We ran transition-state theory on r2SCAN+rVV10 on the reaction H2Se(g) → SeH* + H* (dissociative adsorption) at two neighbouring rebonded atoms at a step's foot (bare Si and bare Si) on otherwise hydrogen-terminated Si(001) 2x1 surface with rebonded SB-type steps (surface cell area 4.73 nm²) (remark: this method missed its lab check on barriers) and found that its log10 of the rate of crossing the barrier in s⁻¹ (from the gas at 1 Torr, per free site, 400 °C) is 4.1, its log10 of the rate of crossing the barrier in s⁻¹ (from the gas at 1 Torr, per free site, 600 °C) is 3.9, its log10 of the rate of crossing the barrier in s⁻¹ (from the gas at 1 Torr, per free site, 800 °C) is 3.8, its log10 of the rate of crossing the barrier in s⁻¹ (from the gas at 1 Torr, per free site, 1000 °C) is 3.7, its log10 of the rate constant of crossing the barrier in s⁻¹ (from the adsorbed state, 400 °C) is 11.5 and its log10 of the rate constant of crossing the barrier in s⁻¹ (from the adsorbed state, 600 °C) is 11.6.